(110) surface of silicon with every outermost atom terminated by a single fluorine atom, etch step (*Si)SiF3 + *Si-F → *Si-*Si + SiF4(g) (SiF4 leaving, with a neighbour's F; once the site has reacted with 2 F2), 1.25 nm² cell by r2SCAN+rVV10 (remark: this method missed its lab check on barriers; a higher saddle may lie on the way; the saddle covers only a later part of the step) → activation energy Ea 1.19 eV
amorphous Al2O3 with 7.2 OH per nm², reaction C4H11OSi* + H* → C4H12OSi at a full inhibitor layer of butylsilane (bound by SiH3(nBu) + H* → SiC4H11* + H2; 2.7 per nm²), 1.11 nm² cell by ωB97M-V//r2SCAN+rVV10 (remark: r2SCAN+rVV10 missed its lab check on layers' densities and losses; one patch of a glass that a learned potential made; the reference surface relaxed to a lower form; the slab has a lower form) → energy barrier 0.56 eV, reaction energy ΔE, products in the adsorbed state 0.33 eV, reaction energy ΔE, products fully separated 1.81 eV, desorption energy of the gaseous by-product 1.49 eV
SiO2(101) surface (α-cristobalite) bearing 4.9 OH/nm² as single silanols, reaction O-W(NtBu)2(NMe2)* + H2O → O-W(NtBu)2(OH)* + HNMe2 (co-reactant's ligand exchange; following O-H* + W(NtBu)2(NMe2)2 → O-W(NtBu)2(NMe2)* + HNMe2; the grafted W is bonded to one O of the surface), 1.63 nm² cell by RPBE//r2SCAN+rVV10 (remark: r2SCAN+rVV10 missed its lab check on barriers) → ΔE‡ (from the adsorbed state) 0.86 eV, apparent barrier referenced to separated reactants 0.57 eV, energy barrier of the reverse surface reaction, from adsorbed products 0.68 eV, effective energy barrier including the desorption step (largest climb from any state to any later state) 0.86 eV
otherwise H-covered Si(001)-2×1 with unrebonded SB steps, reaction CH3* + H* → CH4(g) (recombinative desorption) at two neighbouring atoms of a step's edge (Ge-CH3 and Ge-H), 4.73 nm² cell by HSE06-D3(BJ)//r2SCAN+rVV10 with a CCSD(T) cluster correction (remark: r2SCAN+rVV10 missed its lab check on barriers; a spin crossing wasn't calculated; a state with two lone dangling bonds may have a lower, spin-polarized form) → energy barrier 2.82 eV
fluorinated β-Ga2O3(010) with 11.6×10¹⁴ F/cm², ligand transfer F* + SiHCl(CH3)2 → H* + SiFCl(CH3)2, which hands H to a top Ga atom (originally bonded to 3 F and 2 O), 1.37 nm² cell by HSE06-D3(BJ)//r2SCAN+rVV10 (remark: r2SCAN+rVV10 missed its lab check on barriers; the surface is metastable, as it has a lower form) → barrier height measured from the adsorbed state 0.46 eV, energy of the TS referenced to the separated reactants -0.54 eV, transition-state energy relative to the adsorbed products 0.98 eV, overall activation barrier including product desorption (maximum energy increase from any state to a subsequent one) 0.93 eV
β-Si3N4(0001) with surface group densities of 6.0 nm⁻² (OH) and 6.0 nm⁻² (NH), reaction Mo(C6H6)2 → Mo(C6H6)* + C6H6, 1.50 nm² cell by HSE06-D3(BJ)//r2SCAN+rVV10 (remark: r2SCAN+rVV10 missed its lab check on barriers; a lower path may exist; from a constrained structure, not a true saddle; the slab has a lower form) → barrier height measured from the adsorbed state 2.87 eV
bare TiN(100) slab, reaction MoCl5 → MoCl5* (between the inhibitors) at a full inhibitor layer of aniline (bound by aniline → C6H6N* + ½ H2; 4.5 per nm²), 1.78 nm² cell by rev-vdW-DF2//r2SCAN+rVV10 (remark: not checked against measurements; its electronic state is in doubt; the adsorbed precursor is ionized, so this holds only at about one per cell; the top may be a constrained point on the way into the layer) → barrier height measured from the adsorbed state 1.50 eV
clean Ru(0001), reaction C3H7ClSi* → C3H7* + ClSi* at a full inhibitor layer of trichloro(propyl)silane (bound by Si(nPr)Cl3 → SiC3H7Cl* + 2 Cl*; 1.3 per nm²), 1.57 nm² cell by rev-vdW-DF2//r2SCAN+rVV10 (remark: r2SCAN+rVV10 missed its lab check on layers' densities and losses; a higher saddle may lie on the way; an unconfirmed saddle) → energy barrier 0.72 eV
GaN(0001):H, reaction H(g) + H* → H2(g) (abstraction by a radical) at a surface Ga atom, H on three top atoms in four, 1.05 nm² cell by r2SCAN+rVV10 (remark: this method missed its lab check on barriers; no saddle was found) → forward barrier from the beginning of the reaction path 0.00 eV, effective energy barrier including the desorption step (largest climb from any state to any later state) 0.24 eV
otherwise H-covered 4H-SiC(0001) with bilayer steps, reaction BH2* → BH* + H* (decomposition of an adsorbed fragment; the group's H moves to a surface C atom that is two bonds from its site) at two neighbouring atoms of a step's edge (C-BH2 and bare C), 2.62 nm² cell by RPBE//r2SCAN+rVV10 (remark: r2SCAN+rVV10 missed its lab check on barriers) → energy barrier 0.75 eV
PSG with a 1:8 P:Si atomic ratio (modeled as Si32P4O74), reaction P-O + HF → P-F + H-O of one molecule with one P-O bond, at one 1.58 Å bond picked for a low transition state, with the attacked P bonded to 4 O, and the leaving O to 2 P at an angle of 132° to the bond by PBE0-D3(BJ) on r2SCAN+rVV10 geometries (remark: barely checked against measurements; the glass is a bond-switching model; other bonds change too; probably about 0.2 eV too low, to judge by coupled cluster on molecules; the highest of 3 saddles; the molecule is no longer intact at the start; the H passes by way of another atom; a higher saddle may lie on the way) → activation energy relative to the molecule's lowest-energy state next to the bond 0.77 eV
non-crystalline HfO2 with 6.7 surface OH per nm², reaction O-H* + AlCl3 → O-AlCl2* + HCl (first ligand exchange), 1.19 nm² cell by ωB97M-V//r2SCAN+rVV10 (remark: r2SCAN+rVV10 missed its lab check on barriers; a higher saddle may lie on the way; a more strongly bound state lies off this path; one patch of a glass that a learned potential made) → ΔE‡ (from the adsorbed state) 0.91 eV, effective energy barrier including the desorption step (largest climb from any state to any later state) 1.01 eV